compound; symmetry; functional; result
tetragonal PbBe2Ge2; P4/nmm, #129; PET-MAD-S 1.6 (machine-learned potential); volume 17 Å^3/atom
W4SSe7; P3m1; PBE+D3(BJ); enthalpy of formation -0.6 eV per atom